Computed values

LDA run on tungstenite (tungsten(IV) sulfide) in P6_3/mmc, no. 194, neutral antisite W on the S sublattice (W_S), 24-atom supercell finished: total spin moment per cell = 2 Bohr magnetons, maximum atom-resolved spin moment = 1.459 Bohr magnetons
PBEsol0 run on In2Ga2AsSb3 in P1, no. 1, Ti replacing Ga (Ti_Ga) (next to 4 Sb), 1 out of 8 (remark: doubtful) finished: total spin moment per cell = 1 Bohr magnetons, maximum atom-resolved spin moment = 0.061 Bohr magnetons
HSE06 run on Al2Ga2AsPSb2 in Pm, neutral Al vacancy (next to 1 As and 3 Sb), 32-atom cell (remark: doubtful) finished: total spin moment per cell = 0.056 Bohr magnetons, maximum atom-resolved spin moment = 0.002 Bohr magnetons
PBEsol+D3(BJ) run on MgCdZn2O4 in R3m, P substituting for O (next to 3 Cd and 1 Zn), 6.25% P (remark: doubtful) finished: total spin moment per cell = 0.344 Bohr magnetons, maximum atom-resolved spin moment = 0.090 Bohr magnetons
RPBE run on manganous sulfide in R-3m, no. 166, Se replacing S (Se_S), 1 out of 14 finished: total spin moment per cell = 0.000 Bohr magnetons, maximum atom-resolved spin moment = 4.003 Bohr magnetons
RPBE run on SnSi2O6 in C2, no. 5, neutral Sn monovacancy (V_Sn), 36-atom supercell finished: total spin moment per cell = 4 Bohr magnetons, maximum atom-resolved spin moment = 0.489 Bohr magnetons
r2SCAN run on ordered Hf0.25Ti0.75O2 in Cmmm, no. 65, Nb replacing Ti (Nb_Ti) (site 1 of 2), 1 out of 6 finished: total spin moment per cell = 1 Bohr magnetons, maximum atom-resolved spin moment = 0.173 Bohr magnetons
PBEsol run on titanium orthosilicate in F-43m, no. 216, Ga replacing Ti (Ga_Ti), 1 out of 4 (remark: doubtful) finished: total spin moment per cell = 0.183 Bohr magnetons, maximum atom-resolved spin moment = 0.018 Bohr magnetons
LDA run on K3NbO8 in I-42m, Ca substituting for K (12-fold site), 16.7% Ca finished: total spin moment per cell = 1 Bohr magnetons, maximum atom-resolved spin moment = 0.223 Bohr magnetons
LDA run on 3R-copper indium oxide, Hg replacing In (Hg_In), 1 out of 7 finished: total spin moment per cell = 0.998 Bohr magnetons, maximum atom-resolved spin moment = 0.103 Bohr magnetons
revPBE run on HfSiC2 in P3m1, Al substituting for Si (site 2 of 2), 1 in 8 (remark: doubtful) finished: total spin moment per cell = 0.436 Bohr magnetons, maximum atom-resolved spin moment = 0.052 Bohr magnetons
r2SCAN run on Sb4SSe2Te3, Bi replacing Se (Bi_Se) (6-fold site) in a sheet, 1 out of 4 (remark: doubtful) finished: total spin moment per cell = 1 Bohr magnetons, maximum atom-resolved spin moment = 0.154 Bohr magnetons